Computed values

## Sr₂Pb₇O₁₆ [R3̄]
r2SCAN shifted to the HSE06 gap results
n_⊥c (λ = 589 nm): 2.54
n (E ∥ c, λ = 589 nm): 2.69

## CdGe₃Br₈ [R3̄m]
r2SCAN+rVV10 shifted to the HSE06 gap results
n_⊥c (λ = 589 nm): 2.48
n (E ∥ c, λ = 589 nm): 2.39

## LiBaLuO3 [Cmcm]
r2SCAN shifted to the HSE06 gap results
refractive index n_a at 589 nm: 1.96
refractive index for 589 nm light polarised parallel to the b-axis: 1.93
n (E ∥ c, λ = 589 nm): 1.92

## Pb₂ZnO₂Br₂ [C2/m]
r2SCAN+rVV10 shifted to the HSE06 gap results
RI at 589 nm (close to the ab-plane normal): 2.30
refractive index for 589 nm light polarised parallel to the b-axis: 2.37
refractive index at 589 nm for light polarized at 9° to a: 2.45

## CuHgSCl [Pmma]
r2SCAN+rVV10 shifted to the HSE06 gap results
refractive index n_a at 589 nm: 2.86
refractive index for 589 nm light polarised parallel to the b-axis: 2.40
n (E ∥ c, λ = 589 nm): 2.55

## KCeUS4 [Imma]
r2SCAN+rVV10 shifted to the HSE06 gap results
refractive index n_a at 589 nm: 2.19
refractive index for 589 nm light polarised parallel to the b-axis: 2.07
n (E ∥ c, λ = 589 nm): 2.10

## C₂H₆OSe [P1̄]
r2SCAN+rVV10 shifted to the HSE06 gap results
RI at 589 nm (vibration direction 38° from b): 1.66
n (λ = 589 nm, E at 10° to c): 1.77
refractive index at 589 nm for light polarized at 26° to a: 1.82

## C8H18F6O6P2S2 [R-3m]
r2SCAN+rVV10 shifted to the HSE06 gap results
n_⊥c (λ = 589 nm): 1.59
n (E ∥ c, λ = 589 nm): 1.57

## RbKCeBr₆ [P3̄1c]
r2SCAN+rVV10 shifted to the HSE06 gap results
n_⊥c (λ = 589 nm): 1.87
n (E ∥ c, λ = 589 nm): 1.88

## Mg₃VBr₈ [R3̄m]
r2SCAN+U+rVV10 shifted to the HSE06 gap results
n_⊥c (λ = 589 nm): 1.88
n (E ∥ c, λ = 589 nm): 1.85

## C₁₅H₁₂Br₂N₂ [P1̄]
r2SCAN+rVV10 shifted to the HSE06 gap results
RI at 589 nm (vibration direction 43° from b): 1.81
n (λ = 589 nm, E at 11° to c): 1.85
refractive index at 589 nm for light polarized at 43° to a: 1.91

## Cs5TaO4F2 [Amm2]
r2SCAN+rVV10 shifted to the HSE06 gap results
refractive index n_a at 589 nm: 1.68
refractive index for 589 nm light polarised parallel to the b-axis: 1.68
n (E ∥ c, λ = 589 nm): 1.67

## HgH₂SeBr₂ [Cmc2₁]
r2SCAN+rVV10 shifted to the HSE06 gap results
refractive index n_a at 589 nm: 2.22
refractive index for 589 nm light polarised parallel to the b-axis: 2.20
n (E ∥ c, λ = 589 nm): 2.36

## Tl2MnCrS4 [Fddd]
r2SCAN+rVV10 shifted to the HSE06 gap results
refractive index n_a at 589 nm: 4.06
refractive index for 589 nm light polarised parallel to the b-axis: 2.61
n (E ∥ c, λ = 589 nm): 3.38

## RbBiSe2 [R-3m]
r2SCAN+rVV10 shifted to the HSE06 gap results
n_⊥c (λ = 589 nm): 3.67
n (E ∥ c, λ = 589 nm): 3.10

## YZr₅Si₅O₂₀(PO₄) [C222]
r2SCAN shifted to the HSE06 gap results
refractive index n_a at 589 nm: 1.94
refractive index for 589 nm light polarised parallel to the b-axis: 1.86
n (E ∥ c, λ = 589 nm): 1.86

## Cs3LaPm2S6 [C2/m]
r2SCAN+rVV10 shifted to the HSE06 gap results
n(589 nm, E ⊥ ab): 2.21
refractive index for 589 nm light polarised parallel to the b-axis: 2.30
refractive index n_a at 589 nm: 2.30

## K3Mg2Cl6F [I4/mmm]
r2SCAN+rVV10 shifted to the HSE06 gap results
n_⊥c (λ = 589 nm): 1.63
n (E ∥ c, λ = 589 nm): 1.61

## Bi₂GaTaO₇ [Imma]
r2SCAN shifted to the HSE06 gap results
refractive index n_a at 589 nm: 2.55
refractive index for 589 nm light polarised parallel to the b-axis: 2.43
n (E ∥ c, λ = 589 nm): 2.49

## C₁₀H₁₂O₈ [P1̄]
r2SCAN+rVV10 shifted to the HSE06 gap results
refractive index at 589 nm for light polarized at 38° to a: 1.56
n (λ = 589 nm, E at 21° to c): 1.63
RI at 589 nm (vibration direction 42° from b): 1.71

## Cs₃In₅Ga₄ [I4̄m2]
r2SCAN shifted to the HSE06 gap results
n_⊥c (λ = 589 nm): 4.04
n (E ∥ c, λ = 589 nm): 5.13

## Mn₂TiO₆ [P3̄1m]
r2SCAN+U shifted to the HSE06 gap results
n_⊥c (λ = 589 nm): 2.88
n (E ∥ c, λ = 589 nm): 2.87

## Na₂WF₆ [P4₂/mnm]
r2SCAN+U shifted to the HSE06 gap results
n_⊥c (λ = 589 nm): 1.49
n (E ∥ c, λ = 589 nm): 1.51

## CaSn3Te4 [I4/mmm]
r2SCAN+rVV10 shifted to the HSE06 gap results
n_⊥c (λ = 589 nm): 3.14
n (E ∥ c, λ = 589 nm): 3.71

## RbWSbO₆ [Ima2]
r2SCAN shifted to the HSE06 gap results
refractive index n_a at 589 nm: 1.98
refractive index for 589 nm light polarised parallel to the b-axis: 2.02
n (E ∥ c, λ = 589 nm): 1.99

## Rb₂NiPd₂O₆ [C2/m]
r2SCAN+U shifted to the HSE06 gap results
n(589 nm, E ⊥ ab): 2.18
refractive index n_a at 589 nm: 2.62
refractive index for 589 nm light polarised parallel to the b-axis: 2.63

## Na₃In₂CrO₆ [C2/m]
r2SCAN+U shifted to the HSE06 gap results
n(589 nm, E ⊥ ab): 1.84
refractive index at 589 nm for light polarized at 38° to a: 1.96
RI at 589 nm (vibration direction 38° from b): 1.96

## K₂(HF)₄(HF₂)F [P2₁/c]
r2SCAN shifted to the HSE06 gap results
refractive index for 589 nm light polarised parallel to the b-axis: 1.33
n (E ∥ c, λ = 589 nm): 1.33
index of refraction for 589 nm light polarized perpendicular to the bc-plane: 1.35

## C₁₃H₉AlBCl₆N [P1̄]
r2SCAN+rVV10 shifted to the HSE06 gap results
RI at 589 nm (vibration direction 50° from b): 1.63
n (λ = 589 nm, E at 35° to c): 1.98
refractive index at 589 nm for light polarized at 37° to a: 2.23

## ordered K₀.₇₅Na₀.₂₅Se [Immm]
r2SCAN+rVV10 shifted to the HSE06 gap results
refractive index n_a at 589 nm: 1.81
refractive index for 589 nm light polarised parallel to the b-axis: 2.40
n (E ∥ c, λ = 589 nm): 1.90

## Ba₅ZrN₄F₂ [Amm2]
r2SCAN shifted to the HSE06 gap results
refractive index n_a at 589 nm: 2.59
refractive index for 589 nm light polarised parallel to the b-axis: 2.66
n (E ∥ c, λ = 589 nm): 2.44

## Pb₂TeO₆ [P3̄1c]
r2SCAN shifted to the HSE06 gap results
n_⊥c (λ = 589 nm): 2.25
n (E ∥ c, λ = 589 nm): 2.24